Calculated properties

Formula  Case  Functional  Remark  Change in Gibbs energy on reaction at 25 °C [kJ mol⁻¹]  Reaction electronic energy [kJ mol⁻¹]
aqueous transformation of the reactants HCl and Zn(OH)(OZn(OH)(H<sub>2</sub>O)<sub>2</sub>)(H<sub>2</sub>O)<sub>2</sub> into the products ZnCl(OH)(H<sub>2</sub>O)<sub>2</sub> and Zn(OH)<sub>2</sub>(H<sub>2</sub>O)<sub>2</sub>  1 molar in pure water, molecules treated as undissociated, explicit solvent omitted  ωB97M-V/SMD//B3LYP-D4  checked against only a few measurements  -55.4  -31.7